Compound  Case  Theory  Remark  Result
gaseous SiMe2(NHSiMe3)  name: dimethyl(trimethylsilylamido)silicon  binary-encounter-Bethe (BEB) theory on G0W0 levels//ωB97X-D3(BJ)  this method missed its lab check  peak total electron-impact ionization cross section 25.9 Å²
gaseous RhI(CO)2  name: dicarbonyliodorhodium  binary-encounter-Bethe (BEB) theory on G0W0 levels//ωB97X-D3(BJ)  not checked against measurements  peak total electron-impact ionization cross section 17.2 Å²; electron energy at the peak of the ionization cross section 74 eV
gaseous AlBr3(SMe2)  name: tribromo(dimethyl sulfide)aluminium  binary-encounter-Bethe (BEB) theory on Hartree-Fock orbitals with an ωB97M-V threshold  this method missed its lab check  peak total electron-impact ionization cross section 23.0 Å²
gaseous BHBr  name: bromohydridoboron  binary-encounter-Bethe (BEB) theory on G0W0 levels//ωB97X-D3(BJ)  this method missed its lab check  peak total electron-impact ionization cross section 6.69 Å²
gaseous TaMe3  name: trimethyltantalum  binary-encounter-Bethe (BEB) theory on G0W0 levels//ωB97X-D3(BJ)  not checked against measurements; a ground state's spin is unsure; spin-contaminated  peak total electron-impact ionization cross section 17.2 Å²; electron energy at the peak of the ionization cross section 63 eV
gaseous S(OH)2  name: dihydroxosulfur  binary-encounter-Bethe (BEB) theory on G0W0 levels//ωB97X-D3(BJ)  this method missed its lab check  peak total electron-impact ionization cross section 7.52 Å²
gaseous SnCl2(OH)  name: dichloro(hydroxo)tin  binary-encounter-Bethe (BEB) theory on Hartree-Fock orbitals with an ωB97M-V threshold  this method missed its lab check  peak total electron-impact ionization cross section 11.0 Å²
gaseous CF2Br2  name: dibromodifluoromethane  binary-encounter-Bethe (BEB) theory on Hartree-Fock orbitals with an ωB97M-V threshold  this method missed its lab check  peak total electron-impact ionization cross section 10.3 Å²
gaseous InMe(PH3)  name: methyl(phosphine)indium  binary-encounter-Bethe (BEB) theory on Hartree-Fock orbitals with an ωB97M-V threshold  this method missed its lab check  peak total electron-impact ionization cross section 12.8 Å²
gaseous TeHEt  name: ethylhydridotellurium  binary-encounter-Bethe (BEB) theory on G0W0 levels//ωB97X-D3(BJ)  this method missed its lab check  peak total electron-impact ionization cross section 12.2 Å²
gaseous MgCp(SMe)  name: (cyclopentadienyl)(methanethiolato)magnesium  binary-encounter-Bethe (BEB) theory on G0W0 levels//ωB97X-D3(BJ)  this method missed its lab check  peak total electron-impact ionization cross section 22.2 Å²
gaseous Sb(SMe)3  name: tris(methanethiolato)antimony  binary-encounter-Bethe (BEB) theory on Hartree-Fock orbitals with an ωB97M-V threshold  this method missed its lab check  peak total electron-impact ionization cross section 24.2 Å²